At the PBEsol level, Li₂Ni₃SbO₈ (R3̄m, No. 166) (ε_biax = +1.5% in the (0001) plane) shows a lattice parameter along the a axis of 5.867 Å, a lattice parameter c of 14.46 Å, a density ρ of 5.080 g/cm³, a nearest-neighbor distance averaged over all atoms of 1.950 Å, a shortest Sb nearest-neighbour distance of 2.005 Å and a longest Sb bond length in the first coordination shell of 2.005 Å.
At the PBEsol level, InGaAlP3 (P3m1) (+1% biaxial strain in the (0001) plane) shows a lattice parameter along the a axis of 3.995 Å, a lattice parameter c of 9.652 Å, a density ρ of 3.789 g/cm³, a nearest-neighbor distance averaged over all atoms of 2.390 Å, a shortest P nearest-neighbour distance of 2.347 Å and a longest P bond length in the first coordination shell of 2.547 Å.
At the PBE+D3(BJ) level, WMoS2Se2 (Pm) (+3% biaxial strain in the (001) plane) shows a lattice parameter along the a axis of 5.735 Å, a cell length b of 3.313 Å, a lattice parameter c of 12.38 Å, a density ρ of 7.175 g/cm³, a nearest-neighbor distance averaged over all atoms of 2.466 Å and a shortest Mo nearest-neighbour distance of 2.415 Å.
At the PBE level, Mg₂Zn₅O₇ (R3m, No. 160) shows a lattice parameter along the a axis of 3.272 Å, a lattice parameter c of 55.87 Å, a density ρ of 4.690 g/cm³ and a nearest-neighbor distance averaged over all atoms of 1.997 Å.